sodium ruthenium chloride (NaRuCl6) (space group #166)
functional: r2SCAN+rVV10
mean Bader charge (Na): 0.91 e
mean Bader charge (Ru): 1.59 e
mean Bader charge (Cl): -0.42 e

ScRhAgAu intermetallic (space group #47)
functional: DFT-r2SCAN
bulk modulus: 150 GPa

Sr2GaTaO6 (strontium gallium tantalate) (space group #12)
functional: DFT-r2SCAN
density: 7.07 g/cm³

CuC2NH2Br (space group #2)
functional: r2SCAN+rVV10
electrons per atom (filled shells, H 1s): 0.6
band centre from the valence band top (filled shells, H 1s): -7.43 eV
electrons per atom (filled shells, Br 4p): 5.6
band centre from the valence band top (filled shells, Br 4p): -3.59 eV

La6Cu2Au intermetallic (space group #71)
functional: DFT-r2SCAN
mean Bader basin volume (La): 29.7 Å³
mean Bader basin volume (Cu): 24.8 Å³
mean Bader basin volume (Au): 37.9 Å³

copper gold germanide (Cu5AuGe) (space group #65)
functional: DFT-r2SCAN
states at Fermi level with spin-orbit coupling: 0.37 per eV per atom

Sc11Rh4In9 intermetallic (space group #65)
functional: DFT-r2SCAN
mean Bader charge (Sc): 1.45 e
mean Bader charge (Rh): -1.74 e
mean Bader charge (In): -1.00 e

Zr8FeIr3 (space group C222)
functional: DFT-r2SCAN
largest spin moment within a sphere: 1.74 μB

Sc3Co2In intermetallic (space group #123)
functional: DFT-r2SCAN
mean Bader charge (Sc): 1.41 e
mean Bader charge (Co): -1.57 e
mean Bader charge (In): -1.11 e

HfMoAl intermetallic (space group #62)
functional: DFT-r2SCAN
formation energy: -0.3 eV per atom

C4H15N5O5S (space group #2)
functional: r2SCAN+rVV10 shifted to the HSE06 gap
onset of direct absorption at 1 per μm: 5.83 eV
calculated onset above band gap: 0.04 eV
onset of direct absorption at 10 per μm: 5.92 eV
direct absorption at 589 nm: 0.00 per μm
efficiency of an ideal solar cell 0.5 μm thick by direct absorption: 0.0 %

Au7Zn intermetallic (space group #225)
functional: DFT-r2SCAN
unscreened plasma energy of free electrons: 7.68 eV
plasmonic quality −ε1/ε2 at 633 nm: 3.2
sunlight absorbed by an opaque piece: 22 %
daylight through a 10 nm film: 55 %
mean interband ε2 from 800 to 2500 nm: 23